rev-vdW-DF2 gives solid Ti(C9H16NO2)2(NEt2)2 (C9H16NO2 has SMILES COCCCN=C(C)C=C(C)[O-]) (molecular solid in C2/c, primitive cell of 2 formula units, assumed to pack like the corresponding zirconium compound) a mean bond length ⟨d(Ti–O)⟩ of 1.970 Å, a mean bond length ⟨d(Ti–N)⟩ of 2.118 Å, a shortest nonbonded H...H distance between molecules of 2.16 Å, a shortest intermolecular C···H distance of 2.78 Å and a shortest intermolecular O···H distance of 2.64 Å.

rev-vdW-DF2 predicts that solid Ti2(C7H17N2O)4O2 (C7H17N2O has SMILES CN(C)CC([O-])CN(C)C) (molecular crystal, SG C2/c, 2 f.u./primitive cell, disordered structure treated as ordered) has a mean bond length ⟨d(Ti–O)⟩ of 1.879 Å, a mean bond length ⟨d(Ti–N)⟩ of 2.450 Å, a mean Ti···Ti distance of bridged pairs of 2.790 Å, a shortest nonbonded H...H distance between molecules of 2.17 Å, a shortest intermolecular C···H distance of 2.81 Å and a shortest intermolecular N···C distance of 3.29 Å.